Computed values

BaPtSn [Pnma, no. 62] was studied in DFT-r2SCAN, where its elastic shear modulus equals 25 GPa and its E-modulus equals 67 GPa. Within r2SCAN+rVV10, KCu3O4 [P4/mmm, no. 123] is found to have an elastic shear modulus of 30 GPa and an E-modulus of 79 GPa. Within DFT-PBE, Al2SiO5 [C2/c, no. 15] is found to have an elastic shear modulus of 138 GPa and an E-modulus of 345 GPa. When Al2SiO5 (sillimanite, Pnma) is measured, the shear modulus is 91.5 GPa (298 K, Voigt-Reuss-Hill average) and the Young's modulus is 236 GPa (single crystal, isotropic average). Within DFT-PBE, Sc2W3C5 [P63/mmc, no. 194] is found to have an elastic shear modulus of 191.8 GPa and an E-modulus of 468 GPa. Within DFT-r2SCAN, VPt2Zn [P4/mmm, no. 123] is found to have an elastic shear modulus of 102.9 GPa and an E-modulus of 268 GPa. Sc(CN2)Br [Pmma, no. 51] was studied in DFT-r2SCAN, where its elastic shear modulus equals 26 GPa and its E-modulus equals 62 GPa. Fe4Al3CrO12 [R3, no. 146] was studied in r2SCAN+U, where its elastic shear modulus equals 114 GPa and its E-modulus equals 293 GPa. K4CaU3O12 [Im-3m] was studied in DFT-r2SCAN, where its elastic shear modulus equals 55 GPa and its E-modulus equals 141 GPa. Gd2MgGe2 [P4/mbm, no. 127] was studied in DFT-PBE, where its elastic shear modulus equals 51 GPa and its E-modulus equals 123 GPa. Within DFT-r2SCAN, Ta3Ni4IrPt2 [Pmmn] is found to have an elastic shear modulus of 80 GPa and an E-modulus of 217 GPa. Within r2SCAN+rVV10, Tl2YAgTe3 [P21/m, no. 11] is found to have an elastic shear modulus of 14 GPa and an E-modulus of 37 GPa. Within DFT-PBE, SrBe3O4 [P-62c, no. 190] (no spin) is found to have an elastic shear modulus of 78 GPa and an E-modulus of 196 GPa.